DFT results

scalar-relativistic r2SCAN gives an isolated pair of neutral Cd and W atoms (lowest electronic state found) a highest occupied orbital energy (1.5 Å apart) of -3.78 eV, a highest occupied orbital energy (1.6 Å apart) of -3.68 eV, a highest occupied orbital energy (1.8 Å apart) of -3.70 eV, a highest occupied orbital energy (2 Å apart) of -3.99 eV, a highest occupied orbital energy (2.2 Å apart) of -4.14 eV and a highest occupied orbital energy (2.4 Å apart) of -4.22 eV. LAK ΔSCF on r2SCAN geometries gives an O atom (neighbours In at 2.05 Å (which has 4 O), In at 2.07 Å (6 O), In at 2.10 Å (5 O); 2.6 Å from the defect) at an O vacancy (charge 0; the missing O was bonded to 1 In, 1 Ga and 1 Zn; nearest metals Ga at 1.5 Å, Zn at 1.6 Å, In at 2.1 Å, In at 3.2 Å and In at 3.4 Å) in a-InGaZnO (In:Ga:Zn = 4:2:3) (remark: not checked against measurements; a learned potential made the glass) a core-level O 1s binding-energy shift (relative to its element's mean in the defect-free film) of -0.06 eV. r2SCAN+rVV10 predicts that an α-In2Se3-type monolayer of Ga2S3 (at -1% biaxial strain, uniform polarization reversal at fixed lattice, starting with the fourfold metal below and sixfold above, s is the path length over all atoms) (remark: not checked against measurements) has an electrostatic potential step at s = 2.3 Å (vacuum above minus below) of 0.40 V, an electrostatic potential step at s = 2.62 Å (vacuum above minus below) of 0.78 V, an electrostatic potential step at s = 2.94 Å (vacuum above minus below) of 1.13 V, an electrostatic potential step at s = 3.26 Å (vacuum above minus below) of 1.41 V, an electrostatic potential step at s = 3.58 Å (vacuum above minus below) of 1.57 V and an electrostatic potential step at s = 3.92 Å (vacuum above minus below) of 1.63 V. HSE06 on r2SCAN geometries gives an O atom (bonded to 3 In and 1 Ga; 3.09 Å from the defect) at an O vacancy (charge +2; the missing O was bonded to 1 In and 2 Ga; nearest metals Ga at 2.4 Å, Zn at 2.7 Å, Ga at 2.7 Å, In at 2.8 Å and Zn at 2.8 Å) in amorphous InGaZnO4 quenched at 3 K/ps (remark: such values missed their lab check; a learned potential made the glass) a quadrupole coupling C_Q of ¹⁷O of -3.78 MHz. r²SCAN gives a near-interface Ga dangling bond backed by three N, SiO2 on the polar faces of Al0.25Ga0.75N (0.6 Å into the Al0.25Ga0.75N from interface 1, the metal face, (0001), of Al0.25Ga0.75N against SiO2, total charge +1, reaction: Ga-H + H on an anion → bare Ga + H2) (remark: one path at one site in one model; not checked against measurements) an energy of the transition state relative to the neutral dangling bond alone, H2 in the gas and a hole at the valence edge of Al0.25Ga0.75N of -2.13 eV and an energy of the final state relative to the neutral dangling bond alone, H2 in the gas and a hole at the valence edge of Al0.25Ga0.75N of -2.34 eV. LAK on r2SCAN geometries predicts that β-phase Ga2O3 (C2/m) at a doping level of 1.6×10²¹ cm⁻³ (W substituting for 4.17% of the Ga atoms) (periodic array of neutral dopants, site beside 6 O, at the undoped r2SCAN lattice, site symmetry m, no spin-orbit coupling) (remark: not checked against measurements; dopant states pin the Fermi level, so the carrier count is an estimate) has a calculated mean energy of the majority-spin impurity band in the gap (above the valence band edge) of 3.03 eV, a calculated bottom of the majority-spin impurity band in the gap (above the valence band edge) of 2.97 eV, a calculated top of the majority-spin impurity band in the gap (above the valence band edge) of 3.07 eV, a filling of the majority-spin impurity band in the gap of 100 %, a share on W of the majority-spin impurity band in the gap of 80 % and a share on W's neighbors of the majority-spin impurity band in the gap of 9 %. rev-vdW-DF2 predicts that the CH3CCHC adsorbate on the Si termination of HfSi(210) (axis convention b < c < a) (remark: this method missed its lab check) has a formation energy (against CH4(g) and H2(g)) of 3.62 eV. HSE gives the gallium–vacancy complex (Ga_In–V_In) in bixbyite indium sesquioxide [Ia-3, no. 206] (charge 0, spin 1/2, on the In site with 6 O at a mean 2.19 Å and the In site with 6 O at a mean 2.19 Å, about C1 symmetry, nucleus: O with 1 O at 1.31 Å and 2 In at 2.44 to 2.47 Å, 1.31 Å from the atom with the most spin) an isotropic ¹⁷O hyperfine coupling a of -48.0 MHz, an axial ¹⁷O hyperfine coupling b (A∥ = a + 2b) of -81.5 MHz, a net spin on the atom (in its Voronoi cell) of 0.462 electrons, a net s spin on the atom (in its PAW sphere) of 0.009 electrons and a net p spin on the atom (in its PAW sphere) of 0.385 electrons. scalar-relativistic r2SCAN gives the K–Pd pair (neutral atoms, isolated) (lowest electronic state found, spin-unrestricted) a net number of unpaired spins (2 Å apart) of 1 and a net number of unpaired spins (2.2 Å apart) of 1. GGA-PBEsol predicts that the band of the bend of CH bonded to three Si (mixed with the antisymmetric Si-C stretch of CH bonded to three Si; 11 modes per cell) on hydrogen-terminated C-face 4H-SiC(000-1) surface (one H on each surface C) (1.0 nm² cell) has a harmonic wavenumber (intensity-weighted mean) of 845 cm-1. GGA-PBEsol predicts that Cl interstitial at the 1/2⟨110⟩ edge dislocation in iridium (Ir) [Fm-3m, no. 225] (Burgers vector 1/2⟨110⟩, line along ⟨112⟩, glide plane (111), one defect per 9.4 Å of line) has a distance from Cl to its nearest atom (in the bulk) of 2.07 Å and a Löwdin charge of Cl (in the bulk) of 0.57 e. RPBE//r2SCAN+rVV10 gives the reaction HF(g) → HF(surface, split or whole) on initially bare Ge(100), with buckled dimers (p(2×2)), after adsorbing 1.6 HF per nm² (1.28 nm² cell) (remark: r2SCAN+rVV10 missed its lab check on metals) a mean reaction energy (from zero up to this coverage) of -1.06 eV and a mean reaction energy (from 0.8 per nm² up to this coverage) of -1.06 eV. HSE06 on r2SCAN geometries (VASP) predicts that Ga_In at the ISF on the (111) plane in indium monoarsenide (InAs) [F-43m, no. 216] (charge 0, relative to its site in the bulk) (remark: not checked against measurements) has a site energy (0.4 Å from the fault's middle towards the cation face, in hexagonal stacking) of 0.017 eV, a site energy (3.1 Å from the fault's middle towards the anion face, in hexagonal stacking) of 0.016 eV and a site energy (4.0 Å from the fault's middle towards the cation face, in cubic stacking) of 0.002 eV. r2SCAN+rVV10 predicts that one CO2 molecule in Si44N62H26 model of a-SiN:H with 20% hydrogen content (at one cell's lowest site, centred 2.26 Å from the nearest atom of the undisturbed glass, closest contact O to H 2.23 Å, at rest) (remark: the glass is a bond-switching model; for the intact gas, which may also react with the glass) has a Bader charge of the molecule of -0.03 e, a longest bond length in the molecule of 1.171 Å, a largest displacement of an atom of the glass of 1.32 Å and a strain energy of the glass of 0.05 eV. rev-vdW-DF2 on r2SCAN+rVV10 geometries predicts that one Ca atom on free-standing monolayer 1H-WS2 with one S vacancy in the upper face (remark: the same calculation in r2SCAN+rVV10 missed its lab check) has a binding energy (at its deepest site, against the free atom, positive if bound) of 3.07 eV, an energy relative to the free atom (at the transition state for passing through) of 5.32 eV, an energy relative to an adatom on the pristine sheet (at its deepest site) of -2.21 eV and an energy relative to an adatom on the pristine sheet (at the transition state for passing through) of 6.18 eV. r2SCAN+rVV10 gives wurtzite AlN doped with 25% In on the cation sites, with the dopants aligned in continuous columns along the c axis (stress-free, Al36In12N48 cell) a volume per cation site of 22.98 Å³, a c/a ratio of 1.606 and a mean internal parameter u of 0.3811. DD-RSH-CAM gives arsenic substituting for oxygen in bixbyite dysprosium(III) oxide a distance from the As atom to its nearest neighbour, O (charge +5) of 1.73 Å, a displacement of the As atom from the lattice site (charge +5) of 2.25 Å, a distance from the As atom to its nearest neighbour, O (charge +3) of 1.80 Å, a displacement of the As atom from the lattice site (charge +3) of 2.20 Å, a distance from the As atom to its nearest neighbour, O (charge +1) of 1.86 Å and a displacement of the As atom from the lattice site (charge +1) of 1.40 Å. HSE06 on r2SCAN geometries gives an In atom (neighbours O at 2.09, 2.09, 2.10, 2.15 and 2.33 Å; nearest metal Zn at 3.11 Å; 4.37 Å from the defect) at an O vacancy (charge +1; the missing O was bonded to 4 In; nearest metals In at 1.9 Å, In at 2.0 Å, In at 2.5 Å, Zn at 2.9 Å and In at 3.0 Å) in amorphous InZnO_x (In/Zn = 1/2) (remark: a learned potential made the glass; it may ionize in a larger cell; this form is never the stable one in HSE06) a net s spin on the atom (in its PAW sphere) of 0.001 electrons, a net p spin on the atom (in its PAW sphere) of 0.000 electrons and a net d spin on the atom (in its PAW sphere) of 0.000 electrons. r²SCAN gives an extra Al atom in hydrogenated amorphous silicon carbonitride (SiCN:H) with 39% H (charge 0, mean over cells' lowest sites) (remark: not checked against measurements; the glass is a bond-switching model; charge or spin leaves the guest in some cells) a solution energy (against bulk Al) of 0.73 eV and a solution energy (against a free Al atom) of -2.86 eV. rev-vdW-DF2 predicts that *AlClI → *AlI + *Cl on Al3Ti(110) (Al-terminated) (remark: this method puts whole depositions too far uphill) has a reaction energy (each species adsorbed separately) of 0.39 eV. r²SCAN predicts that C on Al's site next to C on Al's site in α-Al2O3 [R-3c] (charge +2, Ci symmetry, local vibrational mode: the 5th highest of 6, mostly of atoms other than the defect's C and C) (remark: its lab check passed, but had no case like this) has a harmonic wavenumber of 1043 cm-1 and a harmonic wavenumber (¹³C in place of ¹²C at both of the defect's C) of 1042 cm-1. r²SCAN gives interstitial H in amorphous Ga-Zn-O with an Ga/Zn atomic ratio of 5/1 (charge -1, with H bonded to Ga at 1.55 Å, and 2.35 Å from the nearest O) (remark: a learned potential made the glass; this method's wavenumbers just missed their lab check) a highest harmonic wavenumber of H of 1967 cm-1 and a Bader charge of H of -0.41 e. r²SCAN gives silver substituting for silicon in moly disilicide (MoSi2) [I4/mmm, no. 139] a relaxation volume (225-site supercell) of 7.3 Å³, a distance from the defect atom to the nearest Si atom of 2.58 Å and a Bader charge of the Ag defect atom of -0.40 e. r2SCAN + one-dimensional multiphonon theory with HSE06 coupling gives an interstitial boron atom in monoclinic hafnium dioxide (net spin 0 μB at charge +1 and 1 μB at charge 0) (remark: one charge is never the lowest (negative U); from an extrapolated curve; near or past the s-wave limit, so it only shows fast capture; such values missed their lab check badly, and real capture can be far faster) a direct multiphonon capture cross-section at 300 K (electron capture at charge +1) of 4.4e-14 cm².